1. TiN(111), with a full layer of O in the places of the next N, and H on one O in three, reaction O-H* + Hf(MeCp)2Me2 → O-Hf(MeCp)2Me* + CH4 (Hf(MeCp)2Me2 = dimethylbis(methylcyclopentadienyl)hafnium), 1.62 nm² cell: RPBE//r2SCAN+rVV10 (remark: not checked against measurements) reaction energy (from the separated reactants to the separated products) -0.17 eV
2. non-crystalline HfO2 with 6.7 surface OH groups per square nanometer, HfCl4 adsorbed on a full inhibitor layer of butyltrihydroxysilane (bound by Si(nBu)(OH)3 + OH* → SiC4H11O3* + H2O; 4.2 per nm²), less one molecule per cell,, surface cell area 1.19 nm², p = 10 Pa: transition-state theory on rev-vdW-DF2//r2SCAN+rVV10 (remark: not checked against measurements; one patch of a glass that a learned potential made; the reference layer relaxed to a lower form; with estimated vibrations) log10 of the equilibrium fractional coverage by the intact molecule, ignoring reactions (250 °C) -0.3
3. clean (111) surface of copper, RuO4 adsorbed on a full inhibitor layer of butyltrihydroxysilane (bound by Si(nBu)(OH)3 → SiC4H11O3* + ½ H2; 5.4 per nm²), lateral cell area: 1.48 nm²: optB88-vdW//r2SCAN+rVV10 (remark: not checked against measurements; the reference layer relaxed to a lower form) molecular adsorption energy (negative if bound) -0.50 eV
4. clean (110) surface of tungsten, reaction Hf(NMe2)4 → C8H23HfN4* + H* (by C-H scission; Hf(NMe2)4 = tetrakis(dimethylamido)hafnium) at a full inhibitor layer of pentanenitrile (bound by BuCN → C5H8N* + ½ H2; 2.7 per nm²), less one molecule per cell,, lateral cell area: 1.48 nm²: optB88-vdW//r2SCAN+rVV10 (remark: not checked against measurements; an unconfirmed saddle) transition-state energy (relative to the separated reactants) -0.53 eV, shift of the transition-state energy by the inhibitor (inhibited less uninhibited surface, each at its best site) 2.40 eV
5. clean (0001) surface of ruthenium, reaction C6H9* + H2O → BuCCH + OH* at a full inhibitor layer of 1-hexyne (bound by BuCCH → C6H9* + ½ H2; 6.3 per nm²), surface cell area 1.57 nm², p = 10 Pa: transition-state theory on optB88-vdW//r2SCAN+rVV10 (remark: r2SCAN+rVV10 missed its lab check on layers' densities and losses; other bonds change too) Arrhenius activation energy of desorption of the gaseous product (250 °C) 1.66 eV, log10 of the rate constant of desorption of the gaseous product in s⁻¹ (250 °C) 4.1
6. (101)-oriented α-cristobalite SiO2 with single ≡Si–OH groups at a surface concentration of 4.9 nm⁻², reaction O-H* + HfCl4 → O-HfCl3* + HCl at a full inhibitor layer of (dimethylamino)trimethylsilane (bound by SiMe3(NMe2) + H* → SiC3H9* + C2H7N; 2.5 per nm²), surface cell area 1.63 nm², p = 10 Pa: transition-state theory on HSE06-D3(BJ)//r2SCAN+rVV10 (remark: not checked against measurements; from a constrained structure, not a true saddle; the true top may be higher; with estimated vibrations) log10 of the reverse rate constant in s⁻¹ (250 °C) 12.3
7. Si0.5Ge0.5(100)-(2×1), with one H on each dimer atom, reaction MoO2Cl2 → MoO2Cl* + Cl* (opening one of the surface's Si-Ge bonds), 1.22 nm² cell: r2SCAN+rVV10 (remark: not checked against measurements; one random arrangement of the alloy) reaction energy (from the separated reactants to the adsorbed products) -0.15 eV